DFT results

Crystal & Symmetry & System & Functional & Result \\
\hline
ReTe$_{2}$ & - & 2D form & PW91 & density of states within about 0.2 eV of the Fermi energy 0.668 states/eV per atom \\
ordered Zr$_{0.5}$Hf$_{0.5}$N & P$\bar{6}$m2, #187 & - & LDA (VWN) & density of states within about 0.2 eV of the Fermi energy 0.259 states/eV per atom \\
Ba$_{2}$RuNbO$_{6}$ & P4/mmm, #123 & 1.5 GPa & DFT (PBEsol) & density of states within about 0.2 eV of the Fermi energy 0.301 states/eV per atom; largest atomic spin magnetic moment 0.054 Bohr magnetons; spin polarisation near the Fermi level 4.56 % \\
Mn$_{3}$NCl$_{3}$ & Pm$\bar{3}$m, #221 & constrained to the Mg$_{3}$NCl$_{3}$ lattice & DFT (PBEsol) & density of states within about 0.2 eV of the Fermi energy 0.322 states/eV per atom; spin polarisation near the Fermi level 4.71 %; largest atomic spin magnetic moment 4.085 Bohr magnetons \\